DFT results

Calculations on a P vacancy defect in CuPt-ordered GaAs0.5P0.5 (in the growth that favours it most) with r2SCAN with HSE06 band edges (remark: further charges may be stable) yield a formation energy at the VBM for charge state +1 of 1.97 eV, a formation energy at the VBM for charge state 0 of 2.57 eV, a formation energy at the VBM for charge state -1 of 3.27 eV, a formation energy at the VBM for charge state -2 of 4.38 eV and a formation energy at the VBM for charge state -3 of 5.39 eV.
Calculations on Li incorporated on the Zn sublattice in ordered Mg0.125Zn0.875O in P3m1 (site 1b at 1/3 2/3 0.5, in the growth that favours it most) with r2SCAN with HSE06 band edges (remark: further charges may be stable) yield a formation energy at the VBM for charge state +1 of 2.10 eV, a formation energy at the VBM for charge state 0 of 1.64 eV and a formation energy at the VBM for charge state -1 of 2.18 eV.
With r2SCAN with HSE06 band edges, we obtain for N on O's site in Cd3(AsO4)2 in P21/c (site 4e at 0.08 0.57 0.67, in the growth that favours it most) (remark: further charges may be stable) a formation energy with the Fermi level at midgap of 3.61 eV.
Calculations on a Zn interstitial in alpha-quartz silica (in the growth that favours it most) with r2SCAN with HSE06 band edges (remark: further charges may be stable) yield a formation energy at the VBM for charge state +2 of -5.02 eV, a formation energy at the VBM for charge state +1 of -0.47 eV and a formation energy at the VBM for charge state 0 of 4.34 eV.